| formula | symmetry | system | functional | result |
|---|---|---|---|---|
| Ga8TeSe3S4 | - | sheet | r²SCAN | energy of formation -0.7 eV per atom |
| WMo | Cmmm | (010) surface, 6.7 Å film | WC | work function 5.1 eV |
| Ga3SbS4 | I4/mmm | (100) surface, 11.0 Å slab | SevenNet-0 (machine-learned potential) | surface energy -0.1 J/m² |
| RuIr | P4/mmm | (110) surface, 9.6 Å slab | PBE | mean distance to the nearest neighbour 2.647 Å; distance between the film's outermost nuclei 7.528 Å; shortest distance between two atoms 2.624 Å |